Computed values

transition-state theory with Eckart tunneling on ωB97M-V//ωB97X-D3(BJ) run on homogeneous gas reaction Ga(C2H5)3 + H → Ga(CH3CH)(C2H5)2 + H2 (abstraction by H) finished: log10 of the reaction probability per collision (100 °C, high-pressure limit) = -4.4, log10 of the reaction probability per collision (200 °C, high-pressure limit) = -3.9, log10 of the reaction probability per collision (300 °C, high-pressure limit) = -3.5, log10 of the reaction probability per collision (400 °C, high-pressure limit) = -3.2